First-principles data

r²SCAN run on SrCaCuGe3 (No. 69) finished: ρ = 4.99 g/cc, energy relative to the most stable decomposition products = 1 meV atom⁻¹, cohesive energy of the solid = 3.84 eV per atom, N(EF) = 0.15 per eV per atom
r²SCAN+rVV10 run on Sb2OSe2 (No. 12) finished: ρ = 5.77 g/cc, energy relative to the most stable decomposition products = 6 meV atom⁻¹, cohesive energy of the solid = 3.42 eV per atom
r²SCAN run on K3Cu3P2 (No. 166) finished: ρ = 3.32 g/cc, energy relative to the most stable decomposition products = -39 meV atom⁻¹, cohesive energy of the solid = 3.04 eV per atom
PBEsol run on AgTi3Se6 (No. 148) finished: ρ = 5.76 g/cc, energy relative to the most stable decomposition products = 22 meV atom⁻¹, N(EF) = 0.43 per eV per atom
r²SCAN run on SrPd4Si (No. 191) finished: ρ = 8.19 g/cc, energy relative to the most stable decomposition products = 32 meV atom⁻¹, cohesive energy of the solid = 4.49 eV per atom, N(EF) = 0.38 per eV per atom
r²SCAN run on simmonsite (Na2LiAlF6) finished: ρ = 3.11 g/cc, energy relative to the most stable decomposition products = 0 meV atom⁻¹, cohesive energy of the solid = 4.70 eV per atom
r²SCAN+rVV10 run on InAl2Sb3 (No. 9) finished: ρ = 4.80 g/cc, energy relative to the most stable decomposition products = 1 meV atom⁻¹, cohesive energy of the solid = 3.31 eV per atom
r²SCAN run on Fe3Ni2 (No. 123) finished: ρ = 8.36 g/cc, energy relative to the most stable decomposition products = 18 meV atom⁻¹, cohesive energy of the solid = 4.73 eV per atom, N(EF) = 0.67 per eV per atom
r²SCAN run on V4Si2C (No. 55) finished: ρ = 5.28 g/cc, energy relative to the most stable decomposition products = 97 meV atom⁻¹, cohesive energy of the solid = 5.67 eV per atom, N(EF) = 0.57 per eV per atom
r²SCAN+U run on ZnCoSi2O6 (No. 15) finished: ρ = 4.16 g/cc, energy relative to the most stable decomposition products = 12 meV atom⁻¹
r²SCAN run on Zr2TiC2 (C2/m) finished: ρ = 5.80 g/cc, energy relative to the most stable decomposition products = 65 meV atom⁻¹, cohesive energy of the solid = 7.08 eV per atom, N(EF) = 0.35 per eV per atom
r²SCAN run on CsCuO2 (No. 63) finished: ρ = 4.33 g/cc, energy relative to the most stable decomposition products = -76 meV atom⁻¹, cohesive energy of the solid = 3.71 eV per atom
r²SCAN+rVV10 run on Sb2AsS2 (No. 12) finished: ρ = 5.18 g/cc, energy relative to the most stable decomposition products = -9 meV atom⁻¹, cohesive energy of the solid = 3.19 eV per atom; vs experiment: density = 5.21 g/cm³ (pääkkönenite, calculated from X-ray cell)
r²SCAN run on γ-TeO2 finished: ρ = 5.58 g/cc, energy relative to the most stable decomposition products = -64 meV atom⁻¹, cohesive energy of the solid = 3.71 eV per atom; vs experiment: TeO2 (P41212): cohesive energy = 3.57 eV per atom (heats of formation); TeO2 (paratellurite, P41212): density = 6 g/cm³ (293 K)
r²SCAN+U+rVV10 run on α-Cu(IO3)2 finished: ρ = 5.43 g/cc, energy relative to the most stable decomposition products = -57 meV atom⁻¹; vs experiment: density = 5.275 g/cm³ (α, monoclinic)
r²SCAN+U run on Cu2NiO3 (No. 59) finished: ρ = 6.61 g/cc, energy relative to the most stable decomposition products = 32 meV atom⁻¹
r²SCAN run on Ba4Sr2Y3Sb3O18 (No. 1) finished: ρ = 6.18 g/cc, energy relative to the most stable decomposition products = 12 meV atom⁻¹, cohesive energy of the solid = 5.68 eV per atom
r²SCAN run on ZrTi2S (Cmc21) finished: ρ = 5.44 g/cc, cohesive energy of the solid = 5.32 eV per atom, N(EF) = 0.692 per eV per atom
r²SCAN run on CuAlW2O8 (No. 15), non-spin-polarized finished: ρ = 7.79 g/cc, cohesive energy of the solid = 6.11 eV per atom
r²SCAN run on SrTiN2 (No. 129) finished: ρ = 4.68 g/cc, energy relative to the most stable decomposition products = -134 meV atom⁻¹, cohesive energy of the solid = 5.62 eV per atom
r²SCAN run on wolframite-type ScTaO4 finished: ρ = 6.89 g/cc, energy relative to the most stable decomposition products = -72 meV atom⁻¹, cohesive energy of the solid = 7.35 eV per atom
r²SCAN+rVV10 run on Hf2(CN2)N2 (No. 164) finished: ρ = 8.27 g/cc, energy relative to the most stable decomposition products = -36 meV atom⁻¹, cohesive energy of the solid = 7.09 eV per atom
r²SCAN run on Zr2TiN2 (No. 12) finished: ρ = 6.36 g/cc, energy relative to the most stable decomposition products = 9 meV atom⁻¹, cohesive energy of the solid = 6.77 eV per atom, N(EF) = 0.35 per eV per atom
r²SCAN run on La4Ir6O19 (No. 197) finished: ρ = 8.98 g/cc, energy relative to the most stable decomposition products = 19 meV atom⁻¹, cohesive energy of the solid = 5.78 eV per atom
r²SCAN+rVV10 run on GaSb finished: ρ = 5.59 g/cc, cohesive energy of the solid = 3.12 eV per atom; vs experiment: density = 5.62 g/cm³ (zincblende), cohesive energy = 2.96 eV per atom (heats of formation)
r²SCAN run on Sc6GeS4 (Cmcm) finished: ρ = 3.79 g/cc, energy relative to the most stable decomposition products = 14 meV atom⁻¹, cohesive energy of the solid = 5.38 eV per atom, N(EF) = 0.48 per eV per atom
revTPSS run on BaLa4Ag5 (P4/mmm) finished: ρ = 7.33 g/cc, N(EF) = 1.03 per eV per atom
r²SCAN run on Fe13Ge3 (No. 221) finished: ρ = 8.17 g/cc, energy relative to the most stable decomposition products = 31 meV atom⁻¹, cohesive energy of the solid = 4.55 eV per atom, N(EF) = 0.66 per eV per atom
r²SCAN+rVV10 run on CuGa2AsSe2 (I-4m2) finished: ρ = 5.52 g/cc, energy relative to the most stable decomposition products = 13 meV atom⁻¹, cohesive energy of the solid = 3.62 eV per atom
r²SCAN run on Sr3Cu2Fe2O5S2 (No. 139) finished: ρ = 5.32 g/cc, energy relative to the most stable decomposition products = -6 meV atom⁻¹, cohesive energy of the solid = 5.01 eV per atom
r²SCAN+rVV10 run on Cu2HgGeSe3S (No. 8) finished: ρ = 6.31 g/cc, energy relative to the most stable decomposition products = 11 meV atom⁻¹, cohesive energy of the solid = 3.34 eV per atom
r²SCAN run on Ba2LuBiO6 (No. 148) finished: ρ = 8.09 g/cc, energy relative to the most stable decomposition products = -98 meV atom⁻¹, cohesive energy of the solid = 5.45 eV per atom